Calculated properties

* Li5Mg (P-62m, #189): SevenNet-0 (machine-learned potential) volume 19.9 Å³/atom